Simulation summary

r2SCAN+rVV10 gives one Hf atom on free-standing monolayer 1H-MoS2 with two S vacancies, one in each face and as close as they can be (where it lands) (remark: this method missed its lab check) a d<sub>⊥</sub> from the sheet mid-plane of 1.91 Å.
r2SCAN+rVV10 gives Re single atom + V_S(top) + V_S(bottom), same column, in free-standing 1H-WS<sub>2</sub> monolayer (at the saddle point for penetration through the sheet) a d<sub>⊥</sub> from the sheet mid-plane of 0.08 Å, a Bader charge of Re of -0.27 e, a Hirshfeld moment on Re of 0.36 μ_B, a total magnetization of 1 μ_B, a shortest Re–W distance d<sub>min</sub> of 2.22 Å and a shortest Re–S distance d<sub>min</sub> of 2.69 Å.
r2SCAN+rVV10 predicts that single Ru atom on suspended h-BN monolayer with a tetravacancy centred on one N whose 6 edge atoms are substituted by O (at the site where it adsorbs) (remark: this method missed its lab check) has a d<sub>⊥</sub> from the sheet mid-plane of 1.85 Å.
rev-vdW-DF2 gives Pd single atom + V_S(top) + V_S(bottom), same column, in free-standing 1H-TaS<sub>2</sub> monolayer (at the site where it adsorbs) (remark: the same calculation in r2SCAN+rVV10 missed its lab check) a d<sub>⊥</sub> from the sheet mid-plane of 1.28 Å.
r2SCAN+rVV10 predicts that isolated K atom on a suspended pristine 1H-MoTe<sub>2</sub> monolayer (at the saddle point for penetration through the sheet) has a d<sub>⊥</sub> from the sheet mid-plane of 1.30 Å, a Bader charge of K of 0.65 e, a Hirshfeld moment on K of 0.00 μ_B, a total magnetization of 1 μ_B, a shortest K–Te distance d<sub>min</sub> of 2.77 Å and a shortest K–Mo distance d<sub>min</sub> of 2.91 Å.
r2SCAN+rVV10 predicts that a single Y atom on freestanding graphene with a double vacancy (at the saddle point for penetration through the sheet) has a d<sub>⊥</sub> from the sheet mid-plane of 0.00 Å, a Bader charge of Y of 1.93 e, a Hirshfeld moment on Y of 0.08 μ_B, a total magnetization of 1 μ_B, a shortest Y–C distance d<sub>min</sub> of 2.14 Å and a deformation energy of the sheet of 4.71 eV.
r2SCAN+rVV10 predicts that one Nb atom on free-standing graphene with a Stone-Wales defect (where it lands) (remark: this method missed its lab check) has a d<sub>⊥</sub> from the sheet mid-plane of 1.39 Å.
r2SCAN+rVV10 predicts that a single Ir atom on unsupported graphene with a 5-7-7-5 Stone-Wales defect (most stable binding configuration) (remark: the atom heals the defect) has a d<sub>⊥</sub> from the sheet mid-plane of 2.05 Å, a Bader charge of Ir of 0.10 e, a Hirshfeld moment on Ir of 1.02 μ_B, a total magnetization of 1 μ_B and a shortest Ir–C distance d<sub>min</sub> of 2.06 Å.
r2SCAN+rVV10 gives isolated Zn atom on a suspended pristine 1H-MoSe<sub>2</sub> monolayer (at the saddle point for penetration through the sheet) a d<sub>⊥</sub> from the sheet mid-plane of 1.96 Å, a Bader charge of Zn of 0.67 e, a Hirshfeld moment on Zn of 0.01 μ_B, a total magnetization of 0 μ_B, a shortest Zn–Se distance d<sub>min</sub> of 2.23 Å and a shortest Zn–Mo distance d<sub>min</sub> of 2.67 Å.
r2SCAN+rVV10 gives one Cs atom on defect-free freestanding single-layer 1T-ZrS<sub>2</sub> (at the site where it adsorbs) (remark: this method missed its lab check) a d<sub>⊥</sub> from the sheet mid-plane of 4.10 Å.
r2SCAN+rVV10 predicts that one Re atom on defect-free freestanding single-layer 1T-SnS<sub>2</sub> (at the saddle point for penetration through the sheet) has a d<sub>⊥</sub> from the sheet mid-plane of 0.13 Å, a Bader charge of Re of 0.55 e, a Hirshfeld moment on Re of 0.52 μ_B, a total magnetization of 1 μ_B, a shortest Re–S distance d<sub>min</sub> of 2.12 Å and a shortest Re–Sn distance d<sub>min</sub> of 2.57 Å.
rev-vdW-DF2 gives one Ca atom on free-standing pristine monolayer 1H-TaS2 (at the transition state for passing through) a d<sub>⊥</sub> from the sheet mid-plane of 0.40 Å, a Bader charge of Ca of 1.33 e, a Hirshfeld moment on Ca of 0.00 μ_B, a total magnetization of 0 μ_B, a shortest Ca–S distance d<sub>min</sub> of 2.55 Å and a shortest Ca–Ta distance d<sub>min</sub> of 3.14 Å.
rev-vdW-DF2 predicts that single Rh atom on free-standing monolayer 1H-TaS<sub>2</sub> with a single Ta vacancy (at the saddle point for penetration through the sheet) has a d<sub>⊥</sub> from the sheet mid-plane of 1.93 Å, a Bader charge of Rh of 0.36 e, a Hirshfeld moment on Rh of 0.00 μ_B, a total magnetization of 0 μ_B, a shortest Rh–S distance d<sub>min</sub> of 2.21 Å and a deformation energy of the sheet of 0.80 eV.
rev-vdW-DF2 gives Ag single atom + V_S(top) + V_S(bottom), same column, in free-standing 1H-TaS<sub>2</sub> monolayer (at the saddle point for penetration through the sheet) a d<sub>⊥</sub> from the sheet mid-plane of 0.02 Å, a Bader charge of Ag of -0.52 e, a Hirshfeld moment on Ag of 0.00 μ_B, a total magnetization of 0 μ_B, a shortest Ag–Ta distance d<sub>min</sub> of 2.53 Å and a deformation energy of the sheet of 1.37 eV.
r2SCAN+rVV10 gives one In atom on free-standing monolayer 1H-MoTe2 with one Mo vacancy (where it lands) (remark: this method missed its lab check) a d<sub>⊥</sub> from the sheet mid-plane of 3.99 Å.
r2SCAN+rVV10 gives single Al atom on freestanding pristine monolayer GaS (at the site where it adsorbs) (remark: this method missed its lab check) a d<sub>⊥</sub> from the sheet mid-plane of 4.19 Å.
r2SCAN+rVV10 gives one Rh atom on free-standing monolayer h-BN with a divacancy (where it lands) (remark: this method missed its lab check) a d<sub>⊥</sub> from the sheet mid-plane of 0.83 Å.
r2SCAN+rVV10 predicts that one Ag atom on free-standing pristine monolayer 1H-WSe2, at 6% biaxial tension (at the transition state for passing through) has a d<sub>⊥</sub> from the sheet mid-plane of 2.24 Å, a Bader charge of Ag of 0.27 e, a Hirshfeld moment on Ag of 0.01 μ_B, a total magnetization of 1 μ_B, a shortest Ag–Se distance d<sub>min</sub> of 2.45 Å and a shortest Ag–W distance d<sub>min</sub> of 2.75 Å.
r2SCAN+rVV10 gives a single Sc adatom on freestanding graphene with a six-atom vacancy where one complete ring is removed (at the site where it adsorbs) (remark: this method missed its lab check) a d<sub>⊥</sub> from the sheet mid-plane of 0.00 Å.
r2SCAN+rVV10 gives single Co atom on freestanding pristine monolayer InSe (at the site where it adsorbs) (remark: this method missed its lab check) a d<sub>⊥</sub> from the sheet mid-plane of 2.58 Å.
r2SCAN+rVV10 predicts that a single Zn adatom on suspended graphene containing a divacancy with its 4 edge atoms alternately replaced by N and O (at the site where it adsorbs) (remark: this method missed its lab check) has a d<sub>⊥</sub> from the sheet mid-plane of 1.05 Å.
r2SCAN+rVV10 gives one Zn atom on an ideal, vacancy-free hexagonal bilayer SiO<sub>2</sub> film (free-standing) (at the site where it adsorbs) (remark: this method missed its lab check) a d<sub>⊥</sub> from the sheet mid-plane of 4.70 Å.
r2SCAN+rVV10 gives Al single atom + V_Se(top) + V_Se(bottom), same column, in free-standing 1H-MoSe<sub>2</sub> monolayer (most stable binding configuration) a d<sub>⊥</sub> from the sheet mid-plane of 1.60 Å, a Bader charge of Al of 1.24 e, a Hirshfeld moment on Al of 0.10 μ_B, a total magnetization of 1 μ_B and a shortest Al–Mo distance d<sub>min</sub> of 2.45 Å.
r2SCAN+rVV10 predicts that Co adatom on a free-standing 1H-WSe<sub>2</sub> monolayer with two neighbouring V_Se2 column vacancies, top and bottom Se missing in each (at the site where it adsorbs) (remark: this method missed its lab check) has a d<sub>⊥</sub> from the sheet mid-plane of 1.45 Å.